Simulation summary

We ran DD-RSH-CAM with spin-orbit coupling on rubidium tellurite (Rb2TeO3) (P-3) and found that its computed excess of the least direct gap over the band gap by DD-RSH-CAM is 0.16 eV.
When MgRuN2 (Pna21) is calculated with HSE06, the formation energy is -0.03 eV/atom.
When Fe5B2N2F10 (P2_1) is calculated with r2SCAN+U, the computed band gap is 2.57 eV.
When Ba2Mg3CdAs4 (C222) is calculated with HSE06+D3, the formation energy is -1.03 eV/atom.
We ran the try's gap plus its shift to 300 K, by r2SCAN's harmonic phonons, and in part a learned potential's expansion of a structure that it relaxed and DFT didn't on SrAu2O4 (I4_1/a) and found that its band gap at 300 K, with r2SCAN's phonons is 1.51 eV.
We ran r2SCAN+U on Na2NiTiO4 (P2/c) (remark: without LO-TO splitting) and found that its highest zone-center phonon frequency is 652 cm-1.
When BiSc2Te2 (R-3m) is calculated with r2SCAN, the bulk modulus is 22 GPa.
When AlV3O6F2 (Pmma) is calculated with r2SCAN+U (remark: the magnetic order is undecided), the net magnetic moment is 0.33 μB/atom.
When Cu6Ge19O32 (P2/m) is calculated with r2SCAN, the formation energy is -1.47 eV/atom.
We ran r2SCAN+U on Pb2MnO4 (P-421c) and found that its density is 8.28 g/cm³ and its energy above competing phases is 4 meV/atom.
When HfSnO4 (Pmn21) is calculated with r2SCAN, the density is 8.10 g/cm³, the energy above competing phases is 22 meV/atom and the cohesive energy is 6.31 eV/atom.
When the AcPb3 (110) surface (Pm-3m) is calculated with r2SCAN, the work function is 3.53 eV.
When ordered AuCd0.75Zn0.25 (Cmmm) is calculated with r2SCAN, the spin polarisation of the current, negative for the minority spin is 0.00 %, the lowest plasma frequency of any direction is 7.88 eV, the highest plasma frequency of any direction is 7.96 eV, the resistivity times mean free path is 10.8 10⁻¹⁶ Ω m², the resistivity times mean free path, along the best axis is 10.4 10⁻¹⁶ Ω m² and the resistivity times mean free path, along the worst axis is 11.2 10⁻¹⁶ Ω m².
We ran r2SCAN+rVV10 on IrTe3 (P2_1/c) and found that its computed least direct gap is 0.51 eV.
We ran HSE06 on BaCd2Zn2Se5 (P-4m2) and found that its computed band gap is 2.21 eV.
We ran HSE06+D3 on LiBe5NOF12 (Cm) and found that its computed band gap is 4.69 eV.
We ran r2SCAN on MgBe2S3 (Imm2) (temperature: 300, grain: 20) and found that its lattice thermal conductivity along c at 300 K by the Boltzmann equation in r2SCAN is 29.71 W/(m K).
When palladium disulfide (PdS2) (P2_1/c) (temperature: 600, bands: hse06, carriers: electrons, doping: 19) is calculated with strained cells' levels (r2SCAN, without spin-orbit coupling), the electrons' deformation potential is 3.1 eV.
When ScZr5Ni3 (Fmmm) is calculated with r2SCAN, the root-mean-square Fermi velocity is 1.91 10⁵ m/s, the plasma frequency along a is 2.14 eV, the plasma frequency along b is 2.46 eV and the plasma frequency along c is 2.18 eV.
We ran r2SCAN+rVV10 on In5Se2S4 (R-3m) and found that its bulk modulus is 44 GPa.
We ran r2SCAN on Hf6CN5 (C2/m) and found that its bulk modulus is 273 GPa.
We ran HSE06 on W3IrB3 (Cmcm) and found that its computed band gap is 0.00 eV.
We ran Boltzmann transport in two models of scattering (r2SCAN's bands fitted to HSE06's, with spin-orbit coupling) on tsumoite (bismuth monotelluride) and found that its two-signed Seebeck coefficient at 300 K is 18 μV/K.
We ran Boltzmann equation in the hybrid HSE06 on GaCrO3 (R3c) (temperature: 300) (remark: without scattering by spins) and found that its mean lattice thermal conductivity at 300 K by the Boltzmann equation in HSE06 is 18.46 W/(m K), its lattice thermal conductivity in HSE06 at 300 K in the worst direction is 17.6 W/(m K) and its ratio of the best direction's lattice thermal conductivity to the worst's at 300 K by the Boltzmann equation in HSE06 is 1.15.
When InO(NO3) (R-3) is calculated with r2SCAN+rVV10, the shear modulus is 18 GPa and the Young's modulus is 45 GPa.
We ran r2SCAN+rVV10 on Mg(C2H3O2)2·2H2O (C2/c) and found that its formation energy is -1.00 eV/atom.
We ran r2SCANh on disilicon carbide (Si2C) (P4_32_12) and found that its volume is 12.4 Å³/atom.
We ran r2SCAN on ZrNb7 (P4/mmm) and found that its bulk modulus is 158 GPa.
When La5W2O12 (C2/m) is calculated with HSE06, with a core hole and no reference, the mean O 1s binding energy with a core hole in HSE06 is 529.40 eV.
We ran Meep, on r2SCAN with the gap of HSE06 on Ni2MnS3 (P63/mmc) and found that its wire-grid extinction ratio at 193 nm is 35.9 dB and its wire-grid transmittance at 193 nm is 25 %.
When CsIn2SbAs (Pmmn) is calculated with phonons alone in PBEsol, at 300 K, the mean free path of electrons at 300 K is 10.3 nm.
We ran r2SCAN on potassium pentavanadate (K3V5O14) (P-1) and found that its shear modulus is 7 GPa and its Young's modulus is 18 GPa.